Formula & Symmetry & Method & Volume [Å³/atom] \\
\hline
CrNb12O10 & P4/mmm & r2SCAN & 12.9 \\
Zr2Mo2Si & C2/m, #12 & r2SCAN & 17.7 \\
Sr2Zn2TiN4 & P21/m & r2SCAN & 14.8 \\
NiSi2O5 & P1, #1 & r²SCAN+U & 14.0 \\
Sn2MoO7 & P21/c & r²SCAN+rVV10 & 11.8 \\
GeW2O7 & P1 & r²SCAN+U+rVV10 & 10.8 \\
Li2BeCl4 & R-3, #148 & r²SCAN0 & 22.5 \\
Sn2SbO6 & P-1 & r²SCAN+rVV10 & 12.3 \\